First-principles data

[r2SCAN+rVV10] monoclinic (P21/c) ZrO2 with Ga on 6.25% of the cation sites and V on 6.25% of the cation sites, stress-free, one quasi-random Zr28Ga2V2O64 cell: effective coordination number of V = 4.3, mean bond length of V = 1.811 Å